formula; symmetry; theory; result
Ba2Pd2As; C2/m; r2SCAN+rVV10; "unscreened Drude plasma frequency ħω_p 2.01 eV; lowest unscreened intraband plasma energy over electric-field directions 0.83 eV; ħω of the lowest plasmon 9.81 eV; percentage of solar radiation absorbed by an opaque slab 57 %; fraction of daylight transmitted by a 10-nm-thick film 38 %; energy width ΔE of the hyperbolic window 0.00 eV"
Bi5S8; F-43m; r2SCAN+rVV10; "avg. Bader charge (Bi) 1.37 e; avg. Bader charge (S) -0.86 e"
Mg8PdSn2; Immm; r2SCAN; "CIELAB lightness 88; colour parameter a* -1; b* value -1; CIE 1976 a,b chroma 2"
Cs3Rb3BaI8; R-3m; r2SCAN+rVV10; "avg. Bader charge (Cs) 0.82 e; avg. Bader charge (Rb) 0.83 e; avg. Bader charge (Ba) 1.50 e; avg. Bader charge (I) -0.81 e"
BaLaZnRuO6; I-4; r2SCAN; maximum sphere-projected spin moment 1.55 μ_B
LaY2ScSe6; R3; HSE06; "calculated smallest valence-to-conduction band separation at the same k-point 2.91 eV; calculated band gap in the presence of spin-orbit coupling 2.62 eV"
Nb3I7Cl; P3m1; r2SCAN+rVV10; "average Bader volume per Nb atom 15.5 Å³; average Bader volume per I atom 38.7 Å³; average Bader volume per Cl atom 24.3 Å³"
Sr2Rh2As2N; C2/m; r2SCAN; calculated E_gap 0.00 eV
Y4N2S3; C2/m; r2SCAN; "elastic constant C44 51.7 GPa; elastic constant C55 32.1 GPa; elastic constant C66 61.6 GPa; elastic constant C15 -14.2 GPa; elastic constant C25 -6.7 GPa; elastic constant C35 -2.8 GPa"
SrNiC2; Amm2; r2SCAN; "abs(CQ) for Ni 47.0 MHz; highest NQR transition frequency for Ni 23.5 MHz; EFG Vzz (C) -4.37 ×10²¹ V/m²; asymmetry parameter η of the C EFG tensor 0.67"
LiTiF5; C2/c; r2SCAN; splitting of the top two valence bands 0.01 eV
LiSc(CO3)2; R-3; r2SCAN; "hull distance 0.0 meV per atom; cohesive energy (E_coh) 6.04 eV per atom; mass density 2.91 g/cc"